Computed values

K2PtC2 (P-3m1) was studied in r2SCAN meta-GGA, where its cell volume per atom equals 24 Å³ per atom.
P substituting for S (8-fold site) in KCu4S3 (P4/mmm) (1 in 12) was studied in SevenNet-l3i5 (machine-learned potential), where its substitution energy E_sub equals -0.1 eV.